Computed values

According to HSE06@PBE, B2NP in P3m1 (+2.4% uniaxial strain along [1-100]) has a calculated VBM–CBM gap of 1.06 eV.
According to DFT-PBEsol, trigonal Al₃Cu₂ in P3̄m1 ((0001)-plane biaxial strain: -1%) has a mean density of states in a window of roughly ±0.2 eV centred on E_F of 0.238 states/eV per atom, a direction-averaged Drude plasma frequency of 6.257 eV, an in-plane Drude plasma frequency of 6.457 eV, a Drude plasma frequency for light polarized along c of 5.836 eV, a mean ρ_0 × λ over crystal directions of 13.06 10⁻¹⁶ Ω m² and a resistivity–mean free path product in the basal plane of 12.39 10⁻¹⁶ Ω m².
At the DFT (r2SCAN) level, TaNbSi in P3m1 shows a stiffness matrix element C13 of 140.8 GPa, a stiffness matrix element C33 of 279.4 GPa, a stiffness matrix element C44 of 77.53 GPa, a direction-averaged Drude plasma frequency of 4.704 eV, an in-plane Drude plasma frequency of 4.996 eV and a Drude plasma frequency for light polarized along c of 4.058 eV.
At the DFT-PBEsol level, WC-type ZrS in P-6m2 shows a mean density of states in a window of roughly ±0.2 eV centred on E_F of 0.123 states/eV per atom, a shear modulus (VRH average) of 94.62 GPa, an isotropic Young's modulus in the Voigt–Reuss–Hill (VRH) scheme of 235.6 GPa, a stiffness matrix element C11 of 230.1 GPa, a stiffness matrix element C12 of 97.95 GPa and a stiffness matrix element C13 of 110.6 GPa.